Simulation summary

HISS predicts that the (001) surface plane of TlAt (Fm-3m, #225) (thickness t = 10.5 Å) (remark: doubtful: it includes the strain energy of another functional's geometry) has a surface energy σ of 0.1 J/m2.
DFT-r2SCAN predicts that the (001) surface of Hf2NiC (Cmcm) (5.1 Å film) has a surface energy σ of 2.8 J/m2.
DFT-PBEsol predicts that the (001) surface plane of CuPd8Si2 (Immm, #71) (thickness t = 5.7 Å) has a surface energy σ of 1.8 J/m2.
mBEEF predicts that the (100) surface plane of RhCr (Cmmm, #65) (thickness t = 8.6 Å) (remark: doubtful: it includes the strain energy of another functional's geometry) has a surface energy σ of 2.8 J/m2.
r²SCAN+D4+SOC gives the (001) surface plane of GaHg2CsTe4 (I222, #23) (thickness t = 14.1 Å) (remark: doubtful: it includes the strain energy of another functional's geometry) a surface energy σ of 0.2 J/m2.
DFT-HSE06 predicts that the (010) surface of Pd2NiTe4 (C2/m) (10.2 Å film) (remark: doubtful: it includes the strain energy of another functional's geometry) has a surface energy σ of 0.4 J/m2.
r²SCAN+SOC gives the (100) surface plane of Ga2PdIrLa (P4/nmm, #129) (thickness t = 8.5 Å) a surface energy σ of 1.2 J/m2.
DFT-r2SCAN predicts that the (100) surface plane of Pt7ZrGe2 (I4/mmm, #139) (thickness t = 8.0 Å) has a surface energy σ of 1.8 J/m2.
DFT-PBEsol gives the (10-10) surface of NiAs-type NbS (P63/mmc) (8.5 Å film) a surface energy σ of 1.2 J/m2.
HSE12s predicts that the (010) surface plane of AgRuO4 (P-1, #2) (thickness t = 4.8 Å) (remark: doubtful: it includes the strain energy of another functional's geometry) has a surface energy σ of 0.2 J/m2.
DFT-HSE06 gives the (10-10) surface of Zr2CoGa3 (P63/mmc) (13.5 Å film) (remark: doubtful: it includes the strain energy of another functional's geometry) a surface energy σ of 1.6 J/m2.
DFT-PBEsol gives the (001) surface of Au2Cu (I4/mmm) (22.9 Å film) a surface energy σ of 1.0 J/m2.
DFT-PBEsol gives the (110) surface plane of YLiS2 (I41/amd, #141) (thickness t = 9.5 Å) a surface energy σ of 1.0 J/m2.
r²SCAN+SOC gives the (11-20) surface of BaRhAg2In4 (R-3m) (11.5 Å film) (remark: doubtful: it includes the strain energy of another functional's geometry) a surface energy σ of 0.6 J/m2.
r²SCAN+SOC gives the (10-10) surface plane of ZnPtSr (P-62m, #189) (thickness t = 18.8 Å) a surface energy σ of 0.9 J/m2.
DFT-r2SCAN gives the (110) surface of Ca2HgSn (Fm-3m) (10.7 Å film) a surface energy σ of 0.7 J/m2.